DFT results

When Sn2Si4GeC in Cmm2 is calculated with DFT-r2SCAN, the average nearest-neighbor distance for germanium atoms is 2.420 Å.